Calculated properties

Q: What does PBEsol ΔSCF on r2SCAN+rVV10 geometries give for an O atom (in C3H9AlNO; bonded to C and Al; accepting an H bond from O) of the adsorbed product of the step O-AlMe(OiPr)* + NH3 → O-Al(NH2)(OiPr)* + CH4 (earlier: AlMe2(OiPr) monomer binds at O-H and loses Me as CH4) on (101) face of alpha-cristobalite SiO<sub>2</sub> carrying 4.9 hydroxyls per square nanometre as single silanols (coverage 0.61 × 10¹⁴ cm⁻²) (remark: not checked against measurements; the product may have lower forms)?
A: The O 1s binding energy shift relative to O bonded to C and Al in gas-phase AlMe2(OiPr) is 0.11 eV.

Task: estimate the r2SCAN-D4//ωB97X-D3(BJ) result for the gas-phase dissociative electron attachment e⁻ + HfCl4(PMe3) → HfCl3(PMe3)⁻ + Cl (remark: not checked against measurements; a ground state's spin is unsure).
Answer: thermochemical threshold at 0 K 4.51 eV

Q: What does r2SCAN give for the 10 non-hydroxyl O atoms (those within 4 Å of the defect) at interstitial H (charge -1; as a hydroxyl; nearest metals Ga at 2.4 Å, Zn at 2.5 Å, Ga at 3.1 Å, Ga at 3.6 Å and Zn at 3.6 Å) in underdense amorphous InGaZnO<sub>4</sub> of density 5.24 g/cm³ (remark: not checked against measurements; a learned potential made the glass; it may ionize in a larger cell; metals trap two of the electrons, and in HSE06 such forms are almost never as stable as charge +1; includes a lasting rearrangement of the glass; without the cell's charged background, about 0.2 eV higher per unit of positive charge)?
A: The average O 1s XPS binding-energy shift (initial-state approximation, referenced to the same atoms without the defect) is -0.26 eV.

In the lab, Si2V (P6222) shows a work function of 3.2 eV (298 K).
Q: What does r2SCAN+rVV10//rev-vdW-DF2 give for the (10-10) surface plane of Si<sub>2</sub>V (space group P6<sub>2</sub>22) (outer planes as cut: V2/Si/Si2/V at depths of 0.0/0.7/1.3/2.0 Å) (remark: not checked against measurements)?
A: The vacuum work function is 3.9 eV.

Task: estimate the optB88-vdW//rev-vdW-DF2 result for HCO adsorbed on the (0001) face of ruthenium with an existing adlayer of 1.3 EtCp/nm² (periodic surface cell of 1.59 square nanometres) (remark: the same calculation in rev-vdW-DF2 missed its lab check on clean surfaces; an adsorbed state may be short-lived).
Answer: formation energy relative to CH<sub>4</sub>(g), H<sub>2</sub>O(g) and H<sub>2</sub>(g) 1.00 eV

Q: What does HSE06 ΔSCF on r2SCAN+rVV10 geometries give for a surface O atom (bonded to H and Zr, and to Si of the adsorbate; donating an H bond to Cl; 0.4 Å above the adsorbate-free surface's top heavy atom) beside reacted Si(nPr)Cl3 (split into C3H7Cl2Si (on O and Zr) and Cl (on Zr)) on OH-terminated m-ZrO<sub>2</sub>(-111) (4.5 bridging OH nm⁻²) (coverage 0.75 × 10¹⁴ cm⁻²) (remark: its lab check passed, but had no case like this; other products may be lower)?
A: The O 1s binding energy (referenced to the vacuum level of the adsorbate-free surface, calibrated to one measured line) is 537.13 eV and the ΔE<sub>B</sub>(O 1s) relative to the substrate line is 2.50 eV.

Task: estimate the r2SCAN-D4//ωB97X-D3(BJ) result for the gas-phase ion-pair formation e⁻ + IrMe(CO)3 → Ir(CO)3⁻ + CH3⁺ + e⁻ (remark: not checked against measurements).
Answer: thermochemical threshold at 0 K 10.00 eV

Task: estimate the r2SCAN result for a Zn atom (bonded to 4 O; to 5 O without the defect; 3.38 Å from the defect) at an O vacancy (charge 0; the missing O was bonded to 2 In and 1 Ga; nearest metals In at 2.2 Å, In at 2.3 Å, Ga at 2.9 Å, In at 3.0 Å and Zn at 3.4 Å) in amorphous In-Ga-Zn oxide (In:Ga:Zn = 2:3:1) (remark: not checked against measurements; a learned potential made the glass; it may ionize in a larger cell; with the core hole its sign may differ).
Answer: initial-state Zn 1s core-level binding energy shift relative to the Zn average in the defect-free film 0.40 eV and Zn 1s BE shift (initial state only, same atom, defective minus pristine) -0.14 eV

Task: estimate the LC-ωPBE-D3(BJ)/SMD//B3LYP-D4 result for the reaction of SiF<sub>3</sub>-NHSiH<sub>3</sub> (SiN cluster model) with liquid water to break the Si-N bond (associative pathway in pure water, 3 extra explicit H2O) (remark: this method missed its lab check; in ωB97M-V/SMD it lies below a neighboring minimum, so is no barrier from that side).
Answer: Gibbs free energy of the second transition state (H transfer) relative to the separated reactants at 25 °C 2.8 kJ/mol

Task: estimate the transition-state theory on r2SCAN+rVV10 result for the reaction RuCp2 → C10H9Ru* + H* (by C-H scission, with the H going to the surface's N; RuCp2 = bis(cyclopentadienyl)ruthenium) at a full inhibitor layer of trimethoxy(propyl)silane (bound by Si(nPr)(OMe)3 → SiC5H13O2* + CH3O*; 1.7 per nm²) on pristine (100) surface of TiN (10 Pa gas pressure, 1.78 nm² cell) (remark: not checked against measurements; with estimated vibrations).
Answer: lg(A/s⁻¹) for the forward reaction of the adsorbed reactant, T = 250 °C 12.8 and log10 of the rate constant from the adsorbed state in s⁻¹ at 250 °C -5.3

Q: What does r2SCAN give for As on Ge's site next to a vacancy of O in rutile GeO2 (space group P42/mnm) (in its lowest form at each charge) (remark: the pair may not be bound; not checked against measurements)?
A: The Ω<sub>rel</sub> for q = +3 with E<sub>F</sub> at the valence-band maximum is 5.1 Å3, the defect relaxation volume in charge state +3 at E<sub>F</sub> = E<sub>CBM</sub> is 29.8 Å3, the formation energy shift per percent of tensile biaxial (001) strain, q = +3, at E<sub>F</sub> = E<sub>V</sub> is -116 meV/% and the rate of change of formation energy with axial tensile strain, stress applied along [100] only, charge +3, electron chemical potential at the valence band maximum is -31 meV/%.

Task: estimate the transition-state theory on optB88-vdW//r2SCAN+rVV10 result for the reaction AcOH → C2H3O2* + H* (by C-H scission; AcOH = acetic acid) on bare platinum(111) (10 Pa gas pressure, 1.07 nm² cell) (remark: r2SCAN+rVV10 missed its lab check on sticking probabilities; assumes that the H is carried off; its electronic state is in doubt; with estimated vibrations).
Answer: log10 of net reaction events per site per second at 150 °C, disregarding competing reactions -4.4, log10 of net reaction events per site per second at 250 °C, disregarding competing reactions -3.5, log10 of net reaction events per site per second at 350 °C, disregarding competing reactions -2.9 and log10 of net reaction events per site per second at 450 °C, disregarding competing reactions -2.4

Q: What does rev-vdW-DF2//r2SCAN+rVV10 give for the reaction SiH3CH3(g) → SiH2CH3* + H* (dissociative adsorption; SiH2CH3 goes to the Si rest atom and H to the Si adatom) at an adatom and the nearest rest atom (bare Si and bare Si) on bare Si(111)-(2×2) surface with adatoms (1.54 nm² simulation cell) (remark: not checked against measurements)?
A: The reactant adsorption energy (negative if bound) is -0.34 eV and the reaction energy with the separated reactants as the zero of energy, to the product is -1.77 eV.

Q: What does r2SCAN+rVV10 give for Al-doped tetragonal (P42/nmc) Hf<sub>0.5</sub>Zr<sub>0.5</sub>O<sub>2</sub> with Al on 12.5% of cation sites and compensating vacancies on 3.12% of O sites (epitaxial constraint: polar phase (001), biaxial strain 0%, orientation of lowest energy for this phase, 1 SQS, Hf<sub>14</sub>Zr<sub>14</sub>Al<sub>4</sub>O<sub>62</sub>) (remark: the tetragonal cell is distorted, and is tetragonal only on average)?
A: The effective CN of O is 3.1 and the mean bond length of oxygen atoms is 2.083 Å.

Task: estimate the transition-state theory on RPBE with PBEsol's prefactor result for a single Mo adatom on Mo(110) with Mn in a quarter of its top layer (remark: not checked against measurements; the added element's arrangement is assumed; the prefactor is assumed, and may be tenfold off).
Answer: per-path rate constant for adatom exchange with a surface atom at 25 °C 1.5e-16 s⁻¹, per-path rate constant for adatom exchange with a surface atom at 100 °C 7.1e-11 s⁻¹, per-path rate constant for adatom exchange with a surface atom at 250 °C 0.00020 s⁻¹ and per-path rate constant for adatom exchange with a surface atom at 400 °C 0.76 s⁻¹

Task: estimate the r2SCAN+rVV10 result for Al(110) + 1.1 F/nm² (adsorbed on the bare surface) (in-plane supercell area: 0.90 nm2) (remark: from a provisional projection).
Answer: mean ICOHP for F-Al pairs where the added F binds to 1 Al -7.01 eV and average F–Al ICOBI of added F atoms coordinated to 1 Al 0.60

Q: What does RPBE//r2SCAN+rVV10 give for the reaction N-H* + AlMe2Cl → N-AlMeCl* + CH4 (first ligand exchange) on AlN(10-10), with one NH2 on each top Al and one H on each top N (0.93 nm² cell) (remark: r2SCAN+rVV10 missed its lab check on barriers)?
A: The activation energy from the adsorbed state is 1.12 eV, the E<sub>TS</sub> relative to separated reactants is 0.59 eV and the E<sub>b</sub>,rev referenced to the adsorbed products is 2.33 eV.

Task: estimate the HSE06 on r2SCAN geometries result for an O atom (bonded to 1 In, 1 Ga and 1 Zn at 1.83 to 2.19 Å) in amorphous phase of In-Ga-Zn-O with 2:2:1 cation stoichiometry (sample 1, generated by quenching, no defect introduced) (remark: such values missed their lab check; a learned potential made the glass; the sign means little, as η is near 1).
Answer: ¹⁷O C_Q 5.40 MHz

Q: What does RPBE give for L21 AlNi<sub>2</sub>V (remark: not checked against measurements; the lattice has imaginary phonons at 295 K in one or more functionals)?
A: The areal ballistic conductance for transport normal to the (001) plane is 0.655 ×10¹⁵ S/m², the areal ballistic conductance for transport normal to the (110) plane is 0.682 ×10¹⁵ S/m², the areal ballistic conductance for transport normal to the (111) plane is 0.704 ×10¹⁵ S/m² and the orientation-averaged ballistic conductance per unit area is 0.683 ×10¹⁵ S/m².

Q: What does PBEsol at r2SCAN's lattice give for Mg on Si's site next to Si on N's site in beta-Si3N4 (space group P63/m) (charge +3, C1 but nearly Cs symmetry, local vibrational mode: the 2nd highest of 2, mostly of atoms other than the defect's Si, in a phonon gap) (remark: its lab check passed, but had no case like this; may depend on the cell's size and k-points; may lie within the host's longitudinal optical band)?
A: The harmonic frequency is 755 1/cm.

Task: estimate the optB88-vdW//rev-vdW-DF2 result for CH<sub>3</sub>C(CH)NC(CH<sub>3</sub>)(O)O on the (111) surface of copper (remark: the same calculation in rev-vdW-DF2 missed its lab check).
Answer: formation energy relative to CH<sub>4</sub>(g), NH<sub>3</sub>(g), H<sub>2</sub>O(g) and H<sub>2</sub>(g) 6.69 eV

Q: What does PBEsol on r2SCAN+rVV10 geometries give for an unsupported monoclinic θ-Al<sub>2</sub>O<sub>3</sub>(100) film (C2/m, 2 cation layers) (clean slab, indexed to a 11.8 × 2.9 × 5.6 Å bulk cell) (remark: not checked against measurements)?
A: The surface energy per unit area (mean of both faces) is 0.7 J m⁻², the energy relative to the bulk α (corundum, R-3c) phase is 442.1 meV per cation, the energy of the crystal that it was cut from relative to the bulk α (corundum, R-3c) phase is 94.7 meV per cation and the magnitude of the vacuum-level offset between the two faces is 0.01 eV.

Task: estimate the r2SCAN+rVV10 result for an O vacancy near the interface of HfO2/SiO2 on Si(110) (0.5 Å into the amorphous SiO2 from interface 1, the upper (110) face of Si against SiO2, total charge 0, reaction: Si-Si + H2 → Si-H + H-Si) (remark: one path at one site in one model; not checked against measurements).
Answer: energy of the reaction-path starting point relative to the neutral site and H<sub>2</sub> at infinite separation 0.72 eV, E<sub>TS</sub> − E(site⁰) − E(H<sub>2</sub>, gas) 1.89 eV and E<sub>FS</sub> relative to neutral site + H<sub>2</sub>(g) 0.01 eV

Q: What does transition-state theory on optB88-vdW//r2SCAN+rVV10 give for the reaction [C6H6N]* + Ru(tmm)(CO)3 → [C6H6N]Ru(tmm)(CO)2* + CO (Ru(tmm)(CO)3 = tricarbonyl(trimethylenemethane)ruthenium) at a full inhibitor layer of aniline (bound by aniline + OH* → C6H6N* + H2O; 3.9 per nm²), less one molecule per cell, on amorphous Ta2O5 with 4.7 OH per nm² (1.27 nm² cell, gas at 10 Pa) (remark: not checked against measurements; from a constrained structure, not a true saddle; one patch of a glass that a learned potential made; the slab has a lower form; with estimated vibrations)?
A: The log10 of net reaction events per site per second at 150 °C, disregarding competing reactions is -20.6, the log10 of net reaction events per site per second at 250 °C, disregarding competing reactions is -17.0 and the log10 of net reaction events per site per second at 350 °C, disregarding competing reactions is -14.4.